Computed values

Q: What does r2SCAN+rVV10//rev-vdW-DF2 give for (CH3)3CNH2 adsorbed on a (111) iridium surface already carrying 3.1 acetylacetonate groups per square nanometer (1.61 nm² cell, acac: acetylacetonate) (remark: the same calculation in rev-vdW-DF2 missed its lab check on clean surfaces; the layer rearranges into a higher form than its reference, and a lower one may exist; the layer has a lower arrangement that the search missed; the search may have missed a lower arrangement of the layer; the clean surface's cell may differ in width)?
A: The adsorption energy penalty vs. the clean surface (positive = weaker binding) is 1.13 eV.

Q: What does PBEsol on r2SCAN geometries give for the Ag(Nb) defect in Nb4N3 (I4/mmm, #139) (lowest of the nonequivalent sites, elemental-reference or zero-vacancy-energy bounds for the rich limits, equilibrium with other compounds disregarded) (remark: not checked against measurements)?
A: The heat of solution of bulk silver at the Nb-rich limit is 3.62 eV and the heat of solution of bulk silver at the N-rich limit is 1.59 eV.

Task: estimate the HSE result for La on Hf's site next to Nb on Hf's site in monoclinic HfO2 (P21/c) (charge +1, spin 1/2, about C1 symmetry, nucleus: Hf with 7 O at 2.02 to 2.50 Å, 2.5 Å from the atom with the most spin).
Answer: net spin within the atom's Voronoi cell -0.014 electrons, atomic s spin population ρs (PAW sphere) -0.001 electrons, local p-channel spin population (PAW-sphere projection) -0.001 electrons and integrated d spin density inside the atomic PAW sphere -0.013 electrons

Task: estimate the RPBE//rev-vdW-DF2 result for N atom adsorbed on Mo(110) at a Cl precoverage of 8.9 nm⁻² (supercell area of 1.12 nm²) (remark: the same calculation in rev-vdW-DF2 missed its lab check on clean surfaces; the layer rearranges into a higher form than its reference, and a lower one may exist).
Answer: energy of formation from NH3(g) and H2(g) 0.45 eV and adsorption energy penalty vs. the clean surface (positive = weaker binding) 1.03 eV

Q: What does r2SCAN on r2SCAN+rVV10 geometries give for intact adsorbed SiMe2Cl2 on OH-terminated amorphous SiO2 (4.1 OH nm⁻²) (adsorbate coverage of 0.69 per nm²) (remark: one small patch, and a learned potential made the glass; the surface is metastable, as it has a lower form)?
A: The vacuum level with the adsorbate relative to that of the adsorbate-free surface is -0.05 eV.

Q: What does transition-state theory with Eckart tunneling on PW6B95-D3(BJ)//ωB97X-D3(BJ) give for the oxidative addition reaction Rh(CH2CHCH2)(CO)2 + HF → RhH(CH2CHCH2)F(CO)2 in the gas phase (remark: the same calculation in ωB97M-V missed its lab check on rates; may be far slower at low pressure)?
A: The log10 rate constant (cm3 molecule-1 s-1, 100 °C, high-P limit) is -35.3, the log10 rate constant (cm3 molecule-1 s-1, 200 °C, high-P limit) is -30.6, the log10 rate constant (cm3 molecule-1 s-1, 300 °C, high-P limit) is -27.5 and the log10 rate constant (cm3 molecule-1 s-1, 400 °C, high-P limit) is -25.3.

Task: estimate the LAK on r2SCAN geometries result for Y-doped InGaZnO4 (R3m, 6.25% of In sites, 7.7×10²⁰ cm⁻³) (Ga/Zn layer-ordered crystal, periodic neutral dopants, pristine r2SCAN cell, no SOC) (remark: not checked against measurements).
Answer: doping-induced valence band edge shift (aligned at the host cores) -0.001 eV, spectral weight retained by the valence band edge 99 %, Y contribution to the valence band maximum 0.1 %, CBM shift upon doping, with host-core alignment 0.078 eV, spectral weight retained by the conduction band edge 97 % and yttrium character of the conduction band edge 0.5 %

Task: estimate the GGA-PBEsol result for wurtzite AlN co-doped with Mg (6.25% of cation sites) and W (2.08% of cation sites) (cell relaxed to zero stress, single Al44Mg3WN48 SQS, all units switched together via the layered hexagonal phase) (remark: the same calculation in r2SCAN+rVV10 missed its lab check; real films switch at far lower fields).
Answer: homogeneous-switching coercive field from the path's steepest slope, forward 21.7 MV/cm and intrinsic coercive field from the maximum slope of the switching path, backward 22.9 MV/cm